{"compound": "alpha-Al2O3", "space_group": "R-3c", "system": "defect pair of the aluminum vacancy and a substitutional calcium impurity at the aluminum site, charge -3, spin 1/2, about C1 symmetry, nucleus: O with 4 Al at 1.87 to 2.05 Å, 2.74 Å from the atom with the most spin", "method": "PBEsol on HSE06 geometries", "isotropic ¹⁷O hyperfine constant A_iso [MHz]": -4.78, "electron–nuclear dipolar coupling constant T for ¹⁷O (A∥ = A_iso + 2T) [MHz]": -7.34, "nuclear quadrupole coupling constant of ¹⁷O [MHz]": 1.45, "Voronoi spin population of the atom [electrons]": 0.044}